Calculated properties

AgAuLa (Pmma) by r2SCAN → interband imaginary permittivity ε″ at 0.5 eV 68, interband imaginary permittivity ε″ at 0.75 eV 47, interband imaginary permittivity ε″ at 1 eV 39, interband imaginary permittivity ε″ at 1.25 eV 31, interband imaginary permittivity ε″ at 1.5 eV 18, interband imaginary permittivity ε″ at 2 eV 7.9